Simulation summary

r2SCAN predicts that tetragonal LaCu9Ga2 (I41/amd) has a ħω_p (r²SCAN) of 4.30 eV, a line resistivity at 8 nm linewidth and 300 K (square cross-section, r2SCAN) of 41.7 micro-ohm cm, a phonon-limited resistivity at 77 K from the Ziman formula (r2SCAN) of 5.72 micro-ohm cm, a Drude momentum relaxation time at T = 300 K calculated with r²SCAN of 8.6 fs, a temperature coefficient of resistivity (TCR) due to electron-phonon scattering at 300 K, calculated with r2SCAN of 0.351 % per K and a r2SCAN electrical resistivity anisotropy ratio (max/min) of 1.20.
r2SCAN gives monoclinic ZrNi3Zn9 (C2/m) a heat of formation of -0.26 eV/atom.
r2SCAN predicts that tetragonal KLiSe (P4/nmm) has a shear modulus of elasticity of 16 GPa and an elastic modulus (E) of 41 GPa.
r2SCAN+U predicts that orthorhombic SrSCl (Immm) has a net magnetic moment μ of 0.00 Bohr magnetons per atom.